| Formula | Symmetry | System | Method | Remark | Total magnetic moment per cell [μB] | Largest on-site spin moment [μB] |
|---|---|---|---|---|---|---|
| Cd4Zn2S5Te | P3m1 | neutral vacant Zn site (Va_Zn) (next to 4 S), 36-atom supercell | r2SCAN | doubtful: the moment doesn't fit the electron count, so bands are partly filled on this k-mesh | 1.04 | 0.271 |
| delafossite copper aluminum oxide | R-3m | Sc at the Cu position (Sc_Cu), 1 out of 16 | r2SCAN+rVV10 | - | 0.000 | 0.000 |
| BaAl2Ti2O8 | P-3 | neutral Ti-on-Al antisite (Ti_Al), 26-atom supercell | r2SCAN | - | 1 | 0.330 |
| yttrium indium oxide (YInO3) | P63cm | Pt at the In position (Pt_In), 1 out of 6 | PBEsol | - | 1 | 0.399 |
| Ga4Al3P4As3 | R3m | Pb at the Al position (Pb_Al) (site 3 of 3), 1 out of 9 | SCAN+rVV10 | doubtful: the k-mesh, or the interpolation on it, may be too coarse | 0.250 | 0.032 |
| CaMgS2O8 | P-3m1 | Au at the Mg position (Au_Mg), 1 out of 6 | r2SCAN | - | 1 | 0.566 |
| KCdN3O6 | R3 | neutral vacant N site (Va_N), 33-atom supercell | r2SCAN | - | 1 | 0.385 |
| Bi2Sb2Se3Te3 | C2/m | neutral vacant Sb site (Va_Sb), 30-atom supercell | rVV10 | doubtful: the moment doesn't fit the electron count, so bands are partly filled on this k-mesh | 1.213 | 0.151 |
| silica (SiO2) | C2 | Sb at the Si position (Sb_Si) (site 4 of 4), 12.5% Sb substitution | r2SCAN | - | 1 | 0.225 |
| ordered Mg0.75Cd0.25Te | P-4m2 | Bi at the Te position (Bi_Te) (next to 2 Cd and 2 Mg), 1 out of 16 | AM05 | doubtful | 0.334 | 0.100 |
| BiAlO3 | P4mm | Hg at the Al position (Hg_Al), 1 out of 8 | r2SCAN+D3(BJ)-ATM | doubtful: the moment doesn't fit the electron count, so bands are partly filled on this k-mesh | 0.630 | 0.058 |
| MgFeAlO4 | Imma | neutral Fe-on-Mg antisite (Fe_Mg), 28-atom supercell | r2SCAN | doubtful: the moment doesn't fit the electron count, so bands are partly filled on this k-mesh | 4.198 | 4.031 |
| Li2VGeO5 | P4/nmm | Bi substituting for Ge, 1 in 4 | PBEsol | - | 3 | 0.561 |
| 1T-vanadium disulfide | P-3m1 | Sc at the vanadium position (Sc_V), 1 out of 9 | HISS | doubtful: the run may have ended in a false, metastable or unconverged electronic or spin state | 8 | 1.584 |
| CuInGeO4 | Cc | Ga substituting for Ge, 1 in 4 | PBEsol | - | 1 | 0.252 |
| In4Al2P5Sb | P1 | Si substituting for P (site 5 of 5), 1 in 10 | r2SCAN+rVV10 | doubtful: the k-mesh, or the interpolation on it, may be too coarse | 0.333 | 0.055 |